Computed values

the gas-phase dissociative electron attachment e⁻ + PH2(SiMe3) → PH(SiMe3)⁻ + H was studied in ωB97M-V//ωB97X-D3(BJ) (remark: not checked against measurements), where its thermodynamic energy threshold E_thr at 0 K equals 1.82 eV.
the gas-phase dissociative electron attachment e⁻ + InH3 → InH2⁻ + H was studied in PBE0-D3(BJ)//ωB97X-D3(BJ) (remark: not checked against measurements), where its thermodynamic energy threshold E_thr at 0 K equals 1.59 eV.
the gas-phase dissociative ionization e⁻ + MoO2Cl(OH) → MoOCl(OH)⁺ + O + 2 e⁻ was studied in PBE0-D3(BJ)//ωB97X-D3(BJ) (remark: not checked against measurements), where its thermodynamic energy threshold E_thr at 0 K equals 14.70 eV.
the gas-phase dissociative ionization e⁻ + SiMe(vinyl) → SiMe + C2H3⁺ + 2 e⁻ was studied in B2GP-PLYP-D3(BJ)//ωB97X-D3(BJ) (remark: not checked against measurements), where its thermodynamic energy threshold E_thr at 0 K equals 12.20 eV.
Within B2GP-PLYP-D3(BJ)//ωB97X-D3(BJ), the electron-induced ion-pair dissociation of gaseous SiCl3(NH3) into NH3⁺ and SiCl3⁻ (remark: not checked against measurements) is found to have a thermodynamic energy threshold E_thr at 0 K of 7.49 eV.
Within PBE0-D3(BJ)//ωB97X-D3(BJ), dissociative electron ionisation of an isolated InHI2 molecule giving neutral InI2, H⁺ and 2 outgoing electrons (remark: not checked against measurements) is found to have a thermodynamic energy threshold E_thr at 0 K of 16.18 eV.
Within r²SCAN-D4//ωB97X-D3(BJ), the gas-phase dissociative electron attachment e⁻ + SiMe3(NMe2) → SiMe2(NMe2) + CH3⁻ (remark: not checked against measurements) is found to have a thermodynamic energy threshold E_thr at 0 K of 3.65 eV.
the gas-phase ion-pair formation e⁻ + (SiMe2OMe)2O → CH3OSi(CH3)2OSi(CH3)2OCH2⁺ (rearranged) + H⁻ + e⁻ (parent molecule: 1,3-dimethoxytetramethyldisiloxane) was studied in PBE0-D3(BJ)//ωB97X-D3(BJ) (remark: not checked against measurements), where its thermodynamic energy threshold E_thr at 0 K equals 9.05 eV.
Within PBE0-D3(BJ)//ωB97X-D3(BJ), gas-phase negative ion formation via e⁻ + MoF5(NH2) → MoF4(NH2) + F⁻ (remark: not checked against measurements) is found to have a thermodynamic energy threshold E_thr at 0 K of -0.12 eV.
Within PBE0-D3(BJ)//ωB97X-D3(BJ), the gas-phase dissociative ionization e⁻ + Si(CH2tBu)F3 → SiF3 + CH2tBu⁺ (rearranged) + 2 e⁻ (remark: not checked against measurements) is found to have a thermodynamic energy threshold E_thr at 0 K of 10.49 eV.
Within CCSD(T)//ωB97X-D3(BJ), the gas-phase dissociative electron attachment e⁻ + AsH(tBu) → As(tBu)⁻ + H (remark: not checked against measurements) is found to have a thermodynamic energy threshold E_thr at 0 K of 1.96 eV.
the gas-phase ion-pair formation e⁻ + Ge(NMe2)3 → Ge(NMe2)2⁺ + NMe2⁻ + e⁻ was studied in PBE0-D3(BJ)//ωB97X-D3(BJ) (remark: not checked against measurements), where its thermodynamic energy threshold E_thr at 0 K equals 7.86 eV.
Within CCSD(T)//ωB97X-D3(BJ), the gas-phase dissociative ionization e⁻ + AlMe2(NMe3) → AlMe2⁺ + NMe3 + 2 e⁻ (remark: not checked against measurements) is found to have a thermodynamic energy threshold E_thr at 0 K of 7.26 eV.
dissociative electron ionisation of an isolated RuOF4 molecule into RuOF3⁺, atomic fluorine and 2 outgoing electrons was studied in ωB97M-V//ωB97X-D3(BJ) (remark: not checked against measurements), where its thermodynamic energy threshold E_thr at 0 K equals 13.91 eV.
Within CCSD(T)//ωB97X-D3(BJ), the gas-phase dissociative ionization e⁻ + SbH2Et → SbHEt + H⁺ + 2 e⁻ (remark: not checked against measurements) is found to have a thermodynamic energy threshold E_thr at 0 K of 16.41 eV.
the gas-phase dissociative electron attachment e⁻ + Ta(O)Me → TaO + CH3⁻ was studied in r²SCAN-D4//ωB97X-D3(BJ) (remark: not checked against measurements), where its thermodynamic energy threshold E_thr at 0 K equals 2.86 eV.